Calculations on Cu4Tl3InTe8 (C2, #5) with SOGGA (remark: doubtful: it includes the strain energy of another functional's geometry) yield an alloy formation enthalpy from the I-42d parent compounds CuInTe2 and CuTlTe2 of 0.588 meV/atom.